## C in place of one Ru atom 0.8 Å below the stepped Ru(10-15) surface, C relaxes off the site
RPBE on rescaled rev-vdW-DF2 geometries results
remark: the same calculation in rev-vdW-DF2 missed its lab check on pure metals
substitution energy E_subst with CH₄ gas minus 2 H₂ as the C source and solid Ru as the Ru sink: 3.51 eV
E_segr from a like site at 3.9 Å depth to this site (negative if exothermic): -0.87 eV

## Zn in place of one Si atom 0.3 Å below the Ni/Si-terminated NiSi(111) surface, axes b < a < c
RPBE on rescaled rev-vdW-DF2 geometries results
remark: the same calculation in rev-vdW-DF2 missed its lab check on pure metals
substitution energy of Zn for Si relative to bulk Zn and bulk Si: 0.23 eV
E_segr from a like site at 4.9 Å depth to this site (negative if exothermic): -0.39 eV

## one Ru atom replacing one Si atom 1.4 Å under the Si-terminated (111) face of NiSi₂
BEEF-vdW on rescaled rev-vdW-DF2 geometries results
remark: the same calculation in rev-vdW-DF2 missed its lab check on pure metals
substitution energy of Ru for Si relative to bulk Ru and bulk Si: 0.55 eV
E_segr from a like site at 4.6 Å depth to this site (negative if exothermic): 0.58 eV

## Mo in place of one Ti atom 4.2 Å below the Al-terminated γ-TiAl(110) surface, indices of the four-atom cell
BEEF-vdW on rescaled rev-vdW-DF2 geometries results
remark: the same calculation in rev-vdW-DF2 missed its lab check on pure metals
substitution energy of Mo for Ti relative to bulk Mo and bulk Ti: 0.27 eV